Computed values

Calculations on YAu2 [I4/mmm, no. 139] (in the unit cell of ScAu2) with DFT (PBE) yield a theoretical Eg of 0.00 eV.

Calculations on NiCuAl2 [P4/mmm, no. 123] (uniaxially strained by +3% along [001]) with DFT (r2SCAN) yield a volume of 12.4 Å³ per atom.

With PET-MAD-S 1.6 (machine-learned potential), we obtain for Al2TiO5 [Cmc21] (+2% uniaxial strain along [010]) a volume of 10.3 Å³ per atom.

Calculations on Mn2IrCu [Pmmm, no. 47] ([100] axis strained by +2.4%, remaining dimensions unchanged) with DFT (PBE) yield a net magnetic moment μ of 0.00 Bohr magnetons per atom.

Calculations on B2CS [P3m1, no. 156] with DFT-LDA (remark: doubtful: it relaxed to a cell whose proportions differ from the given one's by over 8%) yield a direction-averaged hole mass mh (harmonic mean) of 0.527 m₀, a VRH shear modulus G of 176.7 GPa, a Hill-averaged Young's modulus of 396.1 GPa, an elastic stiffness c11 of 571.8 GPa and an elastic stiffness c12 of 64.55 GPa.

With DFT (PBE), we obtain for CuZn2InSe4 [I-42m, no. 121] (under 0.5 GPa) a volumetric strain of -0.888 %.

With DFT (PBE), we obtain for ordered AlP0.25As0.75 [Amm2, no. 38] (ε_biax = +0.75% in the (001) plane) a volume of 23.1 Å³ per atom.

Calculations on Nb2VRe [P2/m, no. 10] with rev-vdW-DF2 (remark: doubtful: it includes the strain energy of another functional's geometry) yield a formation energy of -0.14 eV per atom.

Calculations on TiSiO4 [P-6m2, no. 187] (uniaxially strained by +1% along [1-100]) with PET-OMAD-S (machine-learned potential) yield a lowest ω_opt(Γ) (< 0 if imaginary) of 10.03 1/cm.

With DFT (PBEsol), we obtain for Hf2Zr2SnS10 [P-3m1] (+1.5% biaxial strain in the (0001) plane) a CBM effective mass of 0.55 m₀.

With PBE0@PBE, we obtain for ordered Na0.5Li0.5Ta0.5Nb0.5O3 [R3, no. 146] (ε_biax = +2% in the (10-10) plane) a theoretical Eg (direct) of 5.700 eV.

With PET-OMAD-S (machine-learned potential), we obtain for ordered ZnS0.875Se0.125 [P3m1, no. 156] a formation energy of -0.80 eV per atom.